Calculations on the gas-phase dissociative ionization e⁻ + Zr(NMe2) → Zr⁺ + NMe2 + 2 e⁻ with ωB97M-V//ωB97X-D3(BJ) (remark: not checked against measurements; a ground state's spin is unsure; an atom's spin-orbit lowering may be too small) yield a thermochemical threshold at 0 K of 9.98 eV.
With r²SCAN-D4//ωB97X-D3(BJ), we obtain for the gas-phase dissociative electron attachment e⁻ + MoH2 → MoH + H⁻ (remark: not checked against measurements) a thermochemical threshold at 0 K of 1.69 eV.